Crystal; Space group; Functional; K_0 [GPa]
ordered Sr2Al2.5Ga0.5; Amm2, no. 38; PET-OMAD-S (machine-learned potential); 32
Sn2GeCl8; P21/c, no. 14; rVV10; 21
Nb8Pd; I4/mmm, no. 139; MACE-MPA-0 (machine-learned potential); 178
Mg4Pd6SnPb; C2/m, no. 12; PET-OMAD-S (machine-learned potential); 106
BaBi2O6; P-31m; PBEsol; 75
Ir2PtAl2Co; I4/mmm, no. 139; PBEsol; 238
ilmenite-type MgSnO3; R-3, no. 148; SevenNet-0 (machine-learned potential); 138
FrAgSnCl5F; P1, no. 1; r2SCAN; 12